Calculated properties

compound	space group	theory	remark	energy relative to the composition-weighted average of LaMn₂B₂ and LaTi₂B₂ in their I4/mmm forms [meV/atom]
La2TiMn3B4	C222	DFT (PBEsol)	doubtful: the cell and its end members may not have kept one structure	-8.724